Simulation summary

We ran HSE06 on Ta2Ti3Nb4 [Fmmm, No. 69] (remark: doubtful: the cell and its end members may not have kept one structure) and found that its energy of mixing from Ta5Nb4 and Ti5Nb4 in the Fmmm structure is 33.65 meV/atom.